First-principles data

| crystal | symmetry | system | functional | remark | result |
|---|---|---|---|---|---|
| single gas-phase pair of neutral W and Pt atoms | - | lowest electronic state found, head-on collision, by centre-of-mass energy | scalar-relativistic ωB97M-V | not checked against measurements | distance of closest approach (at 300 eV) 0.998 Å; distance of closest approach (at 1000 eV) 0.769 Å; distance of closest approach (at 3000 eV) 0.584 Å |
| single gas-phase pair of neutral Lu and W atoms | - | lowest electronic state found, head-on collision, by centre-of-mass energy | scalar-relativistic LDA | not checked against measurements | distance of closest approach (at 300 eV) 0.966 Å; distance of closest approach (at 1000 eV) 0.748 Å; distance of closest approach (at 3000 eV) 0.572 Å |
| bare AlN(10-10) surface | - | Al atom (in C2H6Al; bonded to 2 C, and to 2 N of the surface) of reacted AlMe3 (split into C2H6Al (on Al and N) and CH3 (on Al)), coverage 1.08 per nm² | r2SCAN+rVV10 | other products may be lower | shortest bond length Al-C 1.95 Å; longest bond length Al-C 2.18 Å; shortest bond length Al-N (to the surface) 1.92 Å; longest bond length Al-N (to the surface) 1.99 Å; height above the adsorbate-free surface's top heavy atom 1.4 Å |
| single gas-phase pair of neutral B and Al atoms | - | lowest electronic state found, positive if the Al end is positive | scalar-relativistic r2SCAN | - | dipole moment (0.7 Å apart) 1.35 D; dipole moment (0.8 Å apart) 1.44 D; dipole moment (0.9 Å apart) 1.53 D; dipole moment (1 Å apart) 1.63 D; dipole moment (1.1 Å apart) 1.74 D; dipole moment (1.2 Å apart) 1.85 D |
| CH$_{3}$CHCH$_{2}$* on Si-terminated TaSi$_{2}$(10-12) | - | - | detailed balance with unit sticking on optB88-vdW//rev-vdW-DF2 | the same calculation in rev-vdW-DF2 missed its lab check on binding energies | log10 of the desorption rate constant in s⁻¹ (200 °C) 7.9; log10 of the desorption rate constant in s⁻¹ (300 °C) 9.7; log10 of the desorption rate constant in s⁻¹ (400 °C) 10.9 |
| first intermediate in the aqueous cleavage of the Si-N bond of Si(NH2)3-NHSi(CH3)3 (a cluster model of SiCN) by F⁻ | - | 3 further explicit waters, etchant at 1 mol/L, associative path; at this point: adduct | B3LYP-D4/C-PCM | - | Si-N distance (bond to the leaving group) 1.757 Å; Si-F distance (new bond) 1.786 Å; angle between the new bond and the bond to the leaving group 88 degrees |
| single Zn atom on suspended single-layer 1T-HfS$_{2}$ with one V_S in the top face | - | - | rev-vdW-DF2 on r2SCAN+rVV10 geometries | the same calculation in r2SCAN+rVV10 missed its lab check | binding energy (at its deepest site, against the free atom, positive if bound) 0.94 eV; energy relative to the free atom (at the transition state for passing through) 1.14 eV; energy relative to an adatom on the pristine sheet (at its deepest site) -0.79 eV; energy relative to an adatom on the pristine sheet (at the transition state for passing through) 1.29 eV |
| adsorbed Si$_{3}$H$_{8}$ on Sc–Si-terminated ScSi(010) (lattice constants ordered c < a < b) | - | - | rev-vdW-DF2 | some starts fell apart, so it may be short-lived | shortest bond from adsorbate Si to surface Sc 2.72 Å; shortest bond from adsorbate H to surface Sc 1.96 Å; longest Si-H bond length within the adsorbate 1.73 Å; Si-Si bond length within the adsorbate 2.37 Å |
| amorphous InGaZnO4 with 6.9 OH per nm² | - | Ru atom (in a molecule with no bond to the surface; bonded to 10 C) of intact adsorbed Ru(EtCp)2, coverage 0.86 per nm² | PBEsol ΔSCF on r2SCAN+rVV10 geometries | its lab check passed, but had no case like this; one small patch, and a learned potential made the glass; the surface is metastable, as it has a lower form; its calibration, in a metal, may not carry over; less sure for a transition metal in a compound | core-level Ru 3d5/2 binding energy (from the vacuum level of the adsorbate-free surface, calibrated to one measured line) 285.05 eV |
| gas-phase reaction [BMe2(NMe2)]2 → 2 BMe2(NMe2) | - | - | r2SCAN-D4//PBE0-D3(BJ) | not checked against measurements | dissociation enthalpy at 298 K 36.4 kJ/mol |
| Al_Ga + H near the interface of amorphous HfO$_{2}$ on amorphous InGaZnO$_{4}$ | - | 1.0 Å into the amorphous InGaZnO4 from interface 1 | HSE06 | one site in one model; shallow levels aren't counted | stable charge across the gap of amorphous InGaZnO4 1 e |
| (Mg, Ti)-codoped w-AlN with Mg on 16.7% and Ti on 16.7% of cation sites | - | (0001) film at 0% biaxial strain, one quasi-random Al32Mg8Ti8N48 cell | PBEsol | the same calculation in r2SCAN+rVV10 missed its lab check | optical permittivity perpendicular to c 5.41; optical permittivity along c 5.80 |
| amorphous organosilicate dielectric (SiCOH) averaging 0.33 methyl groups per silicon atom (simulated as Si$_{30}$C$_{10}$O$_{55}$H$_{30}$) | - | one Cl2 molecule, at one cell's bottleneck, centred 0.96 Å from the nearest atom of the undisturbed glass, closest contact Cl to H 2.58 Å | transition-state theory on r2SCAN+rVV10 | not checked against measurements; the glass is a bond-switching model; may hold only below about 10^4 Pa; a lower path may be missing; uncertain by an order of magnitude or more; a real film may be far more permeable | log10 of the permeability in mol/(m s Pa) (that cell's, dilute gas, 25 °C) -23.4 |
| Si(100)-(2×1):F with one F on each dimer atom | - | etch step (*Si)2(*SiF)Si• + CCl4(g) → (*Si)2(*SiF)SiCl + CCl3(g) (the dangling bond taking Cl from CCl4), 1.18 nm² cell | r2SCAN+rVV10 | this method missed its lab check on barriers; no saddle was found; semilocal DFT tends to lower or remove radicals' barriers; the barrier from the intact adsorbed state is unknown | activation barrier (from the start of the path) 0.00 eV; overall barrier (largest rise from any state to a later one, desorption included) 0.22 eV |
| AlMe3 adsorbed on GaN(10-10), with one F on each top Ga and one H on each top N | - | coverage 1.01 per nm², intact | RPBE-D3//r2SCAN+rVV10 | not checked against measurements; counts from the monomer, though the vapour can be largely dimers; at best metastable, as a reacted form is lower in r2SCAN+rVV10 | adsorption energy (negative if bound) -0.86 eV |
| clean (110) facet of Mo | - | reaction nPrCOOH → C4H7O* + O* + H* (in which further bonds part too; nPrCOOH = butanoic acid), 1.12 nm² cell, gas at 10 Pa | transition-state theory on optB88-vdW//r2SCAN+rVV10 | r2SCAN+rVV10 missed its lab check on sticking probabilities; other bonds change too | log10 of the reverse rate constant in s⁻¹ (250 °C) -15.5 |
| rutile TiO2 with 1 La for Ti and 1 V for Ti in 8 formula units | - | lowest arrangement found, stress-free, space group P1 | DD-PBE0 on r2SCAN+rVV10 geometries | not checked against measurements; the rutile cell is partly reconstructed | computed band gap 3.7 eV |
| gas-phase reaction Co(dmap)3 → Co(dmap)2 + dmap | - | dmap: 1-dimethylamino-2-propoxo | a collision-limit estimate on PBE0-D3(BJ) | not checked against measurements; a ground state's spin is unsure | log10 of an upper bound on the high-pressure rate constant in s⁻¹ (200 °C) 4.5; log10 of an upper bound on the high-pressure rate constant in s⁻¹ (300 °C) 7.4; log10 of an upper bound on the high-pressure rate constant in s⁻¹ (400 °C) 9.4 |
| C1 Ti1 | Fm-3m | brittle cleavage parallel to the (311) crystallographic plane, cut between atomic planes 0.65 Å apart, with C outermost on one side and Ti on the other | r2SCAN | r2SCAN probably overstates the clean faces' magnetism | largest atomic magnetic moment (at a rigid opening of 1.9 Å) 0.31 μB; largest atomic magnetic moment (at a rigid opening of 2.6 Å) 0.46 μB; largest atomic magnetic moment (at a rigid opening of 3.6 Å) 0.56 μB; largest atomic magnetic moment (rigidly separated, far apart) 0.65 μB |
| gas-phase electron–CF$_{3}$OCF$_{3}$ collision process yielding the CF$_{3}$OCF$_{2}$⁺ fragment ion, a neutral F atom and 2 free electrons | - | parent molecule: bis(trifluoromethyl) ether | PBE0-D3(BJ)//ωB97X-D3(BJ) | - | thermochemical threshold energy at 0 K 13.37 eV |
| methylated a-SiO$_{2}$ representing SiOCH, with surface densities of 2.8 nm⁻² for Si-CH$_{3}$ and 1.4 nm⁻² for OH | - | (cyclopentadienyl)tris(dimethylamido)hafnium adsorbed, 1.45 nm² cell, gas at 10 Pa | transition-state theory on optB88-vdW//r2SCAN+rVV10 | not checked against measurements; one patch of a glass that a learned potential made; the slab may have a lower form | log10 of the equilibrium fractional coverage by the intact molecule, ignoring reactions (250 °C) -4.9 |
| bare InP(110) following fluorine adsorption, 20.4 × 10¹⁴ cm⁻² F added | - | 1.47 nm² cell | RPBE//r2SCAN+rVV10 | a rebuilt layer, which a real surface needn't reach; r2SCAN+rVV10 missed its lab check on level shifts | shift of the vacuum level from the unmodified surface (against the potential deep in the slab) 0.30 eV |
| reaction Si2* → 2 Si* on Si-terminated NiSi2(111) | - | - | rev-vdW-DF2 | not checked against measurements; an adsorbate's atoms are at most weakly bonded to each other | reaction energy (each species adsorbed separately) -0.82 eV |
| polar orthorhombic (Pca21) Hf$_{0.5}$Zr$_{0.5}$O$_{2}$ | - | (001) film at -1% biaxial strain, one quasi-random Hf16Zr16O64 cell | r2SCAN+rVV10 | - | volume per cation site 33.04 Å³; mean polar displacement of the anions from their fluorite sites 0.296 Å; mean in-plane stress (positive if tensile) -5.0 GPa |
| freestanding (-111)-oriented monoclinic HfO$_{2}$ (P21/c) thin film with a thickness of 6 cation layers | - | bare, doped with 1 Y for Hf and 1 interstitial H per 44 Å² cell, dopants in the outermost cation layer | r2SCAN+rVV10 | not checked against measurements | solution energy (taking up bixbyite Y2O3 and H2O and giving off monoclinic HfO2) -1.846 eV per Y; change on doping in the vacuum-level step (face near the dopants minus far face) -0.99 eV |
| amorphous In-Ga-Zn-O (In:Ga:Zn = 5:1:6) | - | O atom (bonded to 2 In and 1 Zn; 2.47 Å from the defect) at an O vacancy (charge +2; the missing O was bonded to 2 In and 2 Zn; nearest metals In at 2.2 Å, Zn at 2.2 Å, Zn at 2.2 Å, In at 2.3 Å and Zn at 3.6 Å) | HSE06 on r2SCAN geometries | such values missed their lab check; a learned potential made the glass; includes a lasting rearrangement of the glass | quadrupole coupling C_Q of ¹⁷O 6.58 MHz |
| oxygen vacancy in TiN(001)/monoclinic ZrO$_{2}$(010)/TiN(001) capacitor stack with 5.5 nm⁻² of additional oxygen | - | 6.7 Å from the electrode's outer plane at interface 2, in the monoclinic ZrO2, at a site bonded to 3 Zr, 9.2×10¹³ per cm² | r2SCAN | one site in one model; a lone defect's would differ; not checked against measurements | formation energy at the electrode's Fermi level (against O2 molecules) 5.68 eV; scavenging energy to move this site's O into the electrode (negative if favourable) (on an inner site of the electrode's N, which is pushed towards the interface or into it) 4.81 eV; scavenging energy to move this site's O into the electrode (negative if favourable) (in a vacancy of N that the electrode already has) 0.82 eV; energy to move this site's O to the nearer interface (negative if favourable) 3.81 eV |
| reaction H$_{2}$O + SiH(OH)$_{2}$(GeH$_{3}$) → Si(OH)$_{3}$(GeH$_{3}$) + H$_{2}$ in aqueous solution | - | undissociated molecules at 1 mol/L in pure water, no explicit solvent | LC-ωPBE-D3(BJ)/SMD//B3LYP-D4 | checked against only a few measurements | Gibbs energy of reaction at 25 °C -85.9 kJ/mol |
| silicon-alloyed rutile TiO$_{2}$ containing 1 Si in place of Ti per 8 formula units | - | (001) film at 0% biaxial strain, space group C2/m, the ideal rutile cell's axes a ≤ b | PBEsol | the same calculation in r2SCAN+rVV10 missed its lab check; r2SCAN+rVV10 missed a lab check of how strain shifts anatase's soft mode; undoped rutile TiO2 comes out much too soft | soft-mode frequency along a 79 cm-1; soft-mode frequency along b 79 cm-1; soft-mode frequency along c 114 cm-1; soft-mode share of the ionic permittivity along a 0.13; soft-mode share of the ionic permittivity along b 0.13; soft-mode share of the ionic permittivity along c 0.48 |
| β-Si3N4 | P63/m | N on Si's site, net spin 1 μB at charge 0 and 0 μB at charge -1, in a metastable form at charge 0 | DD-r2SCAN | such barriers missed their lab check, and real ones can be far lower | Marcus capture barrier (hole capture at charge -1) 0.50 eV |
| reaction SnCl$_{4}$(g) + SiH$_{3}$N(CH$_{3}$)$_{2}$(g) → Sn(N(CH$_{3}$)$_{2}$)Cl$_{3}$(g) + SiH$_{3}$Cl(g) (ligand exchange) | - | - | CCSD(T)//ωB97X-D3(BJ) | not checked against measurements | reaction enthalpy at 298 K 15.1 kJ/mol |
| gaseous Ti(NH2)3⁻ | - | singlet, anion of: triamidotitanium | r2SCAN-D4//ωB97X-D3(BJ) | a ground state's spin is unsure; more diffuse functions might bind the anion more; the ion is at best metastable | electronic energy of the triplet relative to the singlet 0.06 eV |